Simulation summary

Tl3USe3 (P21/m) / r2SCAN+rVV10 / net magnetization: 0.15 T / P(EF): 47 %
Ag3NiCl6 (R-3) / r2SCAN+U / net magnetization: 0.052 T / P(EF): 90 %
ScMn2 (Cmcm) / DFT-r2SCAN / net magnetization: 0.013 T / P(EF): 25 %
Sc2Ni (C2/m) / DFT-r2SCAN / net magnetization: 0.11 T / P(EF): 33 %
Sc2MgN (Cmcm) / DFT-r2SCAN / net magnetization: 0.081 T / P(EF): 16 %
Ni2PtCu3 (R-3m) / DFT-r2SCAN / net magnetization: 0.20 T / P(EF): -53 %
Cs2RbNpCl6 (P21/c) / r2SCAN+U / net magnetization: 0.12 T
HfCr6P4 (P-6m2) / DFT-r2SCAN / net magnetization: 0.055 T / P(EF): -12 %
RaSrEuBiO6 (P-1) / DFT-r2SCAN / net magnetization: 0.43 T
K3Pu3SnS8 (R-3m) / r2SCAN+rVV10 / net magnetization: 0.41 T / P(EF): 84 %
UNp4S10 (I4/m) / DFT-r2SCAN / net magnetization: 0.48 T
Rb2LiGdBr6 (Fm-3m) / r2SCAN+rVV10 / net magnetization: 0.25 T
AlVO3 (Pnma) / r2SCAN+U / net magnetization: 0.52 T
Y7Te2 (Pnma) / r2SCAN+rVV10 / net magnetization: 0.018 T / P(EF): 2 %
Tl2MnSb2Se6 (C2/m) / r2SCAN+rVV10 / net magnetization: 0.12 T / P(EF): 61 %
Rb2Tl3OsO6 (C2/m) / DFT-r2SCAN / net magnetization: 0.052 T / P(EF): 100 %
V4FeRh (P4/mmm) / DFT-r2SCAN / net magnetization: 0.17 T / P(EF): 39 %
Sc3PdSi2 (Pnma) / DFT-r2SCAN / net magnetization: 0.047 T / P(EF): -31 %
Ir2CoGa (Fm-3m) / DFT-r2SCAN / net magnetization: 0.57 T / P(EF): -65 %
Fe2MnGa (Immm) / DFT-r2SCAN / net magnetization: 1.92 T / P(EF): -41 %
LuCu6O8 (Fm-3m) / DFT-r2SCAN / net magnetization: 0.056 T / P(EF): 2 %
Co2Ni5Pt2 (C2/m) / DFT-r2SCAN / net magnetization: 0.93 T / P(EF): -73 %
Fe3B (Cmcm) / DFT-r2SCAN / net magnetization: 2.13 T / P(EF): -15 %; vs measured: Fe3B (phase not stated): saturation magnetisation = 1.6 T (298 K)
Rb3VCl6 (C2/c) / r2SCAN+U+rVV10 / net magnetization: 0.082 T
Zr3Fe8Ga (R3m) / DFT-r2SCAN / net magnetization: 1.03 T / P(EF): -1 %
Ra2EuTeO6 (Fm-3m) / DFT-r2SCAN / net magnetization: 0.50 T / P(EF): 88 %
Ti4Mn3Ir (Pmmm) / DFT-r2SCAN / net magnetization: 0.16 T / P(EF): -75 %
Li3Cr2PaSe6 (C2/m) / DFT-r2SCAN / net magnetization: 0.38 T / P(EF): 100 %
ScPaVO6 (C2) / DFT-r2SCAN / net magnetization: 0.11 T
Ni3Al2 (P4/mmm) / DFT-r2SCAN / net magnetization: 0.047 T / P(EF): -23 %
Ni2VGa (P4/mmm) / DFT-r2SCAN / net magnetization: 0.54 T / P(EF): 30 %
ordered Ba0.75Ca0.25Ga (C2/m) / DFT-r2SCAN / net magnetization: 0.017 T / P(EF): 14 %